crystal & space group & system & method & remark & result \\
\hline
gaseous BBr3(py) & - & name: tribromo(pyridine)boron & binary-encounter-Bethe (BEB) theory on G0W0 levels//ωB97X-D3(BJ) & not checked against measurements & total electron-impact ionization cross section at 10 eV 0.298 Å²; total electron-impact ionization cross section at 12 eV 2.41 Å²; total electron-impact ionization cross section at 15 eV 6.46 Å²; total electron-impact ionization cross section at 20 eV 12.8 Å²; total electron-impact ionization cross section at 30 eV 21.3 Å²; total electron-impact ionization cross section at 50 eV 27.6 Å² \\
interstitial H in amorphous In-Al-Zn oxide (In:Al:Zn = 3:1:2) & - & 154-atom sample no. 5, Fermi level at the conduction band minimum, against ½H2 & DD-PBE0 & a learned potential made the glass; not checked against measurements & minimum formation energy among the sites for charge +1 -0.61 eV; lowest formation energy over sites at charge -1, considering only hydride configurations at -1 0.46 eV; minimum formation energy across sites in the -1 charge state (O–H configuration with two electrons trapped nearby) -0.14 eV \\
a-In-Ga-O (cation ratio In:Ga = 1:1) & - & O atom (bonded to 1 In and 2 Ga at 1.82 to 2.11 Å) (the higher in coupling of 2 such), no defects, quench #7 & r2SCAN with semicore states & such values missed their lab check; a learned potential made the glass & ¹⁷O quadrupolar coupling constant C_Q 5.61 MHz \\
amorphous In-Ga-Zn-O (In:Ga:Zn = 1:4:1) & - & O atom (neighbours Ga at 1.87 Å (which has 5 O), Ga at 1.92 Å (5 O), In at 2.10 Å (5 O)), no defects, quench #8, broadening = 1 eV, energy calibrated to expt. ZnO peak & r2SCAN with half a core hole & not checked against measurements; a learned potential made the glass & O K-edge XANES peak height (absolute cross section, peak 1 of 2) 1.04 Mb; X-ray absorption cross-section σ at the 2nd of 2 O K-edge peaks 1.26 Mb \\
InAl3As4 & P-43m & interstitial B, an ordered alloy & DFT-r2SCAN & - & net atomic charge of B from Bader analysis, defect charge state +3 0.23 e; net atomic charge of B from Bader analysis, defect charge state +1 -0.55 e; net atomic charge of B from Bader analysis, defect charge state 0 -0.70 e; net atomic charge of B from Bader analysis, defect charge state -1 -0.83 e \\
amorphous Ga-Zn oxide (Ga:Zn = 1:1) & - & Zn atom (bonded to 4 O; 2.45 Å from the defect) at interstitial H (charge -1; as a hydroxyl; nearest metals Zn at 2.5 Å, Zn at 2.6 Å, Zn at 3.0 Å, Ga at 3.0 Å and Zn at 3.2 Å) & LAK on r2SCAN geometries & such values missed their lab check; a learned potential made the glass; metals trap two of the electrons & electric quadrupole interaction constant C_Q(⁶⁷Zn) -23.6 MHz \\
N3≡Si• dangling bond near the Si$_3$N$_4$/GaN(1$\bar{1}$00) interface & - & d$_{int}$ = 4.5 Å (in a-Si$_3$N$_4$, from interface #1) & TASK & one site in one model; shallow levels aren't counted & preferred charge state in the p-type limit (Fermi level at the GaN VBM) 1 e; equilibrium charge state with E$_F$ at the conduction band edge of GaN -1 e \\
(CH3)2NNH2 adsorbed on Rh(111) precovered with 6.0 Cl per nm² & - & 1.01 nm² cell & r2SCAN+rVV10//rev-vdW-DF2 & the same calculation in rev-vdW-DF2 missed its lab check on clean surfaces; the slab's lower magnetic state isn't used & binding energy to the surface (negative if bound) -1.79 eV; weakening of adsorption relative to the clean surface (positive if weaker) 0.20 eV \\
TaN & P-6m2 & Sn on Ta's site, rich limits set by the pure elements or spontaneous vacancies, ignoring other compounds & RPBE on r2SCAN geometries & not checked against measurements & heat of solution of bulk tin at the Ta-rich limit 4.96 eV; heat of solution of bulk tin at the N-rich limit 3.08 eV \\
interstitial O near the interface of amorphous Al2O3 on amorphous InGaZnO4 & - & 3.0 Å into the amorphous InGaZnO4 from interface 2, bonded to 1 In + 1 O + 1 Zn at charge 0, bonded to 1 Al + 2 In + 1 Zn at charge -2, Fermi level at the VBM of amorphous InGaZnO4, against O2 molecules & HISS & one site in one model; includes a wider rearrangement of the stack; not converged with the cell's size; its depth differs with its charge; not checked against measurements & defect formation energy in charge state -2 4.89 eV \\
hydroxylated α-Al2O3(0001), with 15.3 bridging OH per nm² & - & band of the O-H stretch of hydrogen-bonded OH bonded to two Al (one mode per cell) at the reacting site after the step O-H* + Ru(EtCp)2 → O-Ru(EtCp)* + EtCpH, 1.4 nm² cell & r2SCAN+rVV10 & not checked against measurements; the product may have lower forms & IR intensity per cell with the field normal to the surface 0.0 km/mol \\
thermal ALD of Ni2Al3 on Al-terminated Ni2Al3(10-11) from Ni(tmeda)Cl2, then Al(N(CH3)2)3, then H2 & - & doses: 10 Pa for 2 s then 100 Pa for 10 s then 100 Pa for 10 s, with 5 s purges, tmeda: tetramethylethylenediamine & a mean-field microkinetic model on rev-vdW-DF2 (worse than guessing on published processes) & this model missed its lab check; the precursor already loosens a ligand as it lands; the model has no sink for the precursor's carbon, so any that stays limits growth; no growth of Ni2Al3, with solid C favoured; that may be false, as this functional puts deposition too far uphill; not yet steady & net growth per cycle of aluminum at a deposition temperature of 200 °C 0.00 atoms/nm²; net growth per cycle of nickel at a deposition temperature of 200 °C 0.075 atoms/nm² \\